Simulation summary

When Ru at a Σ = 13 (431)[-111] symmetric tilt GB in body-centred cubic Mo (lowest-energy site, one solute atom per 1.01 nm²) is calculated with r2SCAN, the shortest Ru-Mo distance from the solute is 2.47 Å, the Bader charge of the Ru solute is -1.00 e and the Voronoi volume of the Ru solute is 15.3 Å³.